Simulation summary

HfTiNbN₃ (I4mm), at 4.5 GPa by GGA-PBEsol => calculated band-gap energy 0.00 eV